At the HISS+SOC level, ScNi5Al4 [P4/mmm] shows a V/N of 12.4 Å^3/atom.
At the PET-MAD-S 1.6 (machine-learned potential) level, Ga2AlN3 [P3m1] shows a V/N of 11.1 Å^3/atom.
According to HSE06, Zn2OSe [P3m1] (at 1 GPa) has a V/N of 17.0 Å^3/atom.
At the PET-OMAD-S (machine-learned potential) level, NaAg3ZrSe4 [P-43m] (+1% biaxial strain in the (111) plane) shows a V/N of 27.0 Å^3/atom.